Calculated properties

Compound  Case  Method  Remark  Log10 of the net rate per site in s⁻¹, ignoring competing reactions (150 °C)  Log10 of the net rate per site in s⁻¹, ignoring competing reactions (250 °C)  Log10 of the net rate per site in s⁻¹, ignoring competing reactions (350 °C)
amorphous SiO2 with 4.1 OH per nm²  reaction O-H* + HfI4 → O-HfI3* + HI at a full inhibitor layer of bis(dimethylamino)dimethylsilane (bound by SiMe2(NMe2)2 + H* → SiC4H12N* + C2H7N; 2.1 per nm²), 1.45 nm² cell, gas at 10 Pa  transition-state theory on optB88-vdW//r2SCAN+rVV10  not checked against measurements; one patch of a glass that a learned potential made; the slab has a lower form; with estimated vibrations  -0.6  -0.8  -0.9